Formula, Symmetry, Functional, Result
RbK2FeO3 (rubidium potassium iron oxide), "C2/m, no. 12", PBE+U, unit cell dimension a 7.488 angstrom; b 11.30 angstrom; cell parameter along the c axis 6.670 angstrom; β (conventional cell) 103.0 °
Sr2HfMnO6 (strontium hafnium manganese oxide), "I4/m, no. 87", PET-OMat-S (machine-learned potential), volume 12.6 Å^3/atom